Calculated properties

tetragonal Mg₁₄AgIn (P4/mmm) was studied in r2SCAN meta-GGA, where its a-axis lattice constant equals 6.261 Å and its lattice constant c equals 8.958 Å. Sn2GeSi3C2 (Pmm2) was studied in LAK, where its computed energy gap equals 0.0 eV. A neutral vacancy on the titanium sublattice (VTi) in tetragonal TiPt₆In (P4/mmm) (simulation box of 32 atoms) was studied in vdW-DF2, where its D(E) averaged from about 0.4 eV below to about 0.4 eV above EF equals 0.643 states/eV per atom. Within revTPSS, the cubic ZrRuIrAl (1 1 0) surface (F4̄3m) (t_film = 4.4 Å) (remark: doubtful: it includes the strain energy of another functional's geometry) is found to have an E_surf of 2.3 J m-2. Within HSE06 hybrid DFT, the (010) surface of Ga4N2PAs (Cm) (7.1 Å film) (remark: doubtful: it includes the strain energy of another functional's geometry) is found to have an E_surf of 0.1 J m-2. Pt substituting for Ir in Mo3Ir (Pm-3n) (1 in 8) was studied in PET-MAD-S 1.6 (machine-learned potential), where its substitution energy equals 0.0 eV. the trigonal Au₃Ag₂In₄ (112̄0) surface (P3m1) (t_film = 9.0 Å) was studied in WC (remark: doubtful), where its D(E) averaged from about 0.2 eV below to about 0.2 eV above EF equals 0.432 states/eV per atom. Within r2SCAN0, monoclinic Mg₂Zn₈Se₈TeS (C2) is found to have a computed energy gap of 3.4 eV. monoclinic CsC₂N₅ (C2/c) was studied in SevenNet-0+D3(BJ) (machine-learned potential) (remark: without LO-TO splitting), where its highest-frequency Γ mode without LO–TO splitting equals 2317 cm⁻¹. monoclinic Ga₃Al₃P₄As₂ (Cm) was studied in r2SCAN meta-GGA, where its computed largest energy gap near the Fermi level equals 1.732 eV and its computed energy gap between occupied and unoccupied states equals 1.732 eV. monoclinic Pd₄CuSn (C2/m) was studied in HISS, where its D(E) averaged from about 0.4 eV below to about 0.4 eV above EF equals 0.270 states/eV per atom. Within DFT (PBEsol), a thin (010)-oriented layer of Sr₂CuGe₂ (around 9 Å in thickness, indices relative to the ordered structure's axes, outermost Sr exchanged for La) is found to have a work function φ of 3.2 eV. Within DFT (PBEsol), a neutral Sr vacancy in SrAg2Al5 (Immm) (32-atom cell) is found to have a D(E) averaged from about 0.4 eV below to about 0.4 eV above EF of 0.303 states/eV per atom. the trigonal SrTa₂O₆ (112̄0) surface (P3̄1m) (t_film = 10.6 Å) was studied in DFT-LDA (remark: doubtful: it includes the strain energy of another functional's geometry), where its E_surf equals 1.1 J m-2. Within r2SCAN+SOC, copper incorporated on the magnesium sublattice (CuMg) in cubic MgHfZn₂ (Fm3̄m) (on 1 of 8 sublattice sites) is found to have a substitution energy of 0.3 eV. the hexagonal Mg₄Pt₂GaGe (112̄0) surface (P6̄m2) (t_film = 8.7 Å) was studied in DFT (PBEsol), where its E_surf equals 1.2 J m-2. the tetragonal TaNi₄P₂ (0 0 1) surface (P4₂/mnm) (t_film = 7.0 Å) was studied in DFT (PBEsol), where its D(E) averaged from about 0.2 eV below to about 0.2 eV above EF equals 0.767 states/eV per atom. hexagonal SrPd₂Al (P6₃/mmc) was studied in PET-OMAD-S (machine-learned potential), where its lowest optical phonon frequency at Γ (imaginary shown as negative) equals 44.14 cm⁻¹. Al substituting for Pb in Ra2PbTeO6 (Fm-3m) (1 in 4) was studied in r2SCAN meta-GGA, where its computed largest energy gap near the Fermi level equals 1.220 eV and its computed energy gap between occupied and unoccupied states equals 0.000 eV. Within TM, the trigonal Cd₆S₂Se₃Te (101̄0) surface (P31m) (t_film = 6.4 Å) (remark: doubtful: it includes the strain energy of another functional's geometry) is found to have an E_surf of 0.4 J m-2. Within r2SCAN+D3(BJ), a 2D form of hexagonal In₂SeS (P6₃mc) (1 layer thick) is found to have a harmonic average of the effective mass of holes over crystal directions of 3.902 m_0. Within sX-LDA, a neutral vacancy on the phosphorus sublattice (VP) (site 4 of 5) in a sheet of AsP₅ (simulation box of 30 atoms) is found to have a computed largest energy gap near the Fermi level of 0.901 eV, a computed energy gap between occupied and unoccupied states of 0.901 eV, a total spin magnetic moment of the cell of 1 Bohr magnetons and a largest on-site spin moment of 0.341 Bohr magnetons. Within SevenNet-l3i5 (machine-learned potential), tetragonal Fe₉Se₂S₆ (I4/mmm) is found to have an E_f of -0.3 eV atom⁻¹. Within PET-OMat-S (machine-learned potential), a neutral Fe vacancy in YFe4Ni8 (C2/m) (26-atom cell, from the pure elements) is found to have an E_form of 1.3 eV.